Calculated properties

We ran DFT (PBE) on Cs2ReCl6 (space group Fm-3m) and found that its maximum site-projected spin moment is 2.339 μ_B.
We ran r2SCAN meta-GGA on the (110) surface of LiGe2N3 (space group Cmc21) (9.6 Å film) and found that its E_surf is 1.5 J/m².